Calculated properties

We ran BEEF-vdW on a (100) slab of La3Cu [Pnma, No. 62] (slab thickness = 7.0 Å) and found that its electron work function is 3.06 eV.

We ran WC on the (110) surface of DyPtSb [F-43m] (4.6 Å film) (remark: doubtful: the cells may be in different spin or electronic states, so their differences needn't come from the stated change) and found that its electron work function is 3.19 eV.

When the (100) surface of Rh5Ge3 [Pbam] (10.8 Å film) is calculated with r²SCAN, the electron work function is 4.51 eV.

When a (11-20) slab of LaRuCo2 [R3m, No. 160] (slab thickness = 4.1 Å) is calculated with HSE, the electron work function is 3.61 eV.

When a (100) slab of InAlAsSb [Pmmn, No. 59] (slab thickness = 17.5 Å) is calculated with HISS, the electron work function is 4.21 eV.

When a (10-10) slab of Zr6Ga2Al [P-62m, No. 189] (slab thickness = 19.5 Å) is calculated with r2SCAN+SOC, the electron work function is 3.65 eV.

We ran LDA on a (11-20) slab of PdSe [R3m, No. 160] (slab thickness = 21.2 Å) and found that its electron work function is 5.43 eV.

We ran r²SCAN on a neutral Te vacancy (next to 1 V and 2 Zr) in a sheet of Zr2VTe6 (27-atom cell) and found that its electron work function is 5.21 eV.

We ran optPBE-vdW on a (10-10) slab of U2Co3Si [P63/mmc, No. 194] (slab thickness = 13.1 Å) and found that its electron work function is 3.65 eV.

When the (110) surface of TiAuZn2 [Fm-3m] (4.4 Å film) is calculated with GGA-PBEsol, the electron work function is 4.26 eV.

We ran r2SCAN+rVV10 on a (100) slab of MgNiSi [P4/nmm, No. 129] (slab thickness = 3.8 Å) (remark: doubtful) and found that its electron work function is 4.30 eV.

When the (010) surface of RuBiAs [P21/c] (9.7 Å film) is calculated with SG4, the electron work function is 4.27 eV.

When a (110) slab of Pd2In [C2/m, No. 12] (slab thickness = 14.7 Å) is calculated with HSE, the electron work function is 4.28 eV.

We ran HSE on the (100) surface of VPd5Au2 [I4/mmm] (5.9 Å film) (remark: doubtful) and found that its electron work function is 4.79 eV.

We ran MS-B86bl on a 2D form of Mo2ReSe6 [Cm, No. 8] (2-layer) and found that its electron work function is 3.88 eV.

We ran LDA on a (110) surface slab of YScAuAg (approximately 10 Å thick) and found that its electron work function is 3.62 eV.